Simulation summary

TPSS predicts that Au1 Rh1 Ta1 (I4mm) (under biaxial strain of -3.6% in the (001) plane) has a near-Fermi-level density of states (DOS, window half-width ≈ 0.2 eV) of 0.671 states/eV per atom and a Fermi-surface average of vF of 3.527 10⁵ m/s. r2SCAN+D3(BJ) predicts that C1 I2 Sc2 (P-3m1) has an enthalpy of formation of -1.28 eV/atom. rev-vdW-DF2 predicts that Hf1 S3 Se1 Ti1 (Cm) has a mean atomic volume of 21.1 Å³ per atom. DFT (LDA) predicts that Ca1 Hf1 N2 (Imma) (chemically ordered, C2/m) has a calculated bandgap energy of 0.00 eV. rVV10 predicts that Re1 S3 Se3 W2 (Cm) has an enthalpy of formation of -0.51 eV/atom. DFT-r2SCAN gives Hf2 Pt6 Sc3 Ta1 (Cmmm) a mass density of 14.34 g/cm³, a mean distance to the closest neighbouring atom of 2.754 Å, a cell length a of 4.579 Å, a b of 13.39 Å, a c-axis length of 6.960 Å and a mean distance d_avg of the 12 nearest atoms from the Pt site of 2.964 Å. LDA+U+SOC predicts that K1 Nd1 Se2 (R-3m) (remark: not the ground state) has a largest single-site spin moment (m_max) of 2.784 Bohr magnetons and a highest atom-resolved orbital moment mL in absolute value of 4.416 Bohr magnetons. N12 gives Mn1 O4 Ti1 V1 (Cm) (remark: not the ground state; doubtful: it includes the strain energy of another functional's geometry) an enthalpy of formation of -2.06 eV/atom. r2SCAN+D3(BJ)-ATM gives ZrTa3Pt2Ge4 (P1) (P1 order with 50% unlike pairs) (remark: doubtful: it includes the strain energy of another functional's geometry) an energy difference ΔE with respect to the Cm ordered configuration of 12.04 meV/atom. HSE06+D3 predicts that Bi2 Ga2 S3 Te3 (Pm) has a calculated smallest direct gap of 0.738 eV. DFT-r2SCAN predicts that Al1 Co4 Ge1 Mn2 (P4/mmm) (uniaxial [001] strain of -1.5%) has a mean transverse normal strain of 0.515 %. DFT-PBEsol predicts that NbRh2 (Fd-3m) has a calculated bandgap energy of 0.00 eV. DFT-PBEsol gives C4 Nb2 Ta1 Ti1 (P2/m) a mean atomic volume of 10.7 Å³ per atom. DFT-r2SCAN gives Ge1 Ta1 V1 (Imma) (uniaxial [100] strain of -0.8%) a cell length a of 4.903 Å, a b of 5.180 Å, a c-axis length of 7.056 Å, a mass density of 11.29 g/cm³, a mean distance to the closest neighbouring atom of 2.623 Å and a d_min(Ge–first shell) of 2.508 Å. DFT-r2SCAN predicts that Mo1 N1 O2 Sr1 (P4/mmm) has a near-Fermi-level density of states (DOS, window half-width ≈ 0.2 eV) of 0.219 states/eV per atom. DFT-r2SCAN gives CsKNa2Mg4As4 (I4mm) an enthalpy of formation of -0.78 eV/atom. PET-OMat-S (machine-learned potential) predicts that Co2Pt3Ni3 (Pm) has a softest optical mode frequency at q = 0 (negative if unstable) of 94.98 cm-1. DFT-r2SCAN gives B8 Co3 Mn5 (Cm) a spin polarization around the Fermi energy of -37.97 % and a largest single-site spin moment (m_max) of 2.402 Bohr magnetons. DFT (LDA) gives Ge2 Se1 Te1 (P21/m) (shear strain of +3.38% between the [100] and [010] directions) a calculated smallest direct gap of 0.258 eV. evGW0@r2SCAN predicts that Cd1 O4 Sn2 Zn1 (Imm2) has a calculated bandgap energy of 1.98 eV. WC predicts that TaFe4Au (F-43m) has a near-Fermi-level density of states (DOS, window half-width ≈ 0.2 eV) of 0.548 states/eV per atom, a spin polarization around the Fermi energy of -2.60 % and a largest single-site spin moment (m_max) of 1.687 Bohr magnetons. BLYP predicts that C2 Cr1 La1 (Amm2) has a near-Fermi-level density of states (DOS, window half-width ≈ 0.2 eV) of 0.365 states/eV per atom, a Fermi-surface average of vF of 2.651 10⁵ m/s, a spin polarization around the Fermi energy of 11.82 % and a largest single-site spin moment (m_max) of 1.451 Bohr magnetons. r2SCAN+SOC predicts that Na2Hg2CaBi2 (R-3m) (+2% biaxial strain in the (0001) plane, other dimensions held) has a near-Fermi-level density of states (DOS, window half-width ≈ 0.2 eV) of 0.351 states/eV per atom. PBE+U predicts that Li1 N1 Ni1 O4 (Pnma) has a largest single-site spin moment (m_max) of 1.780 Bohr magnetons.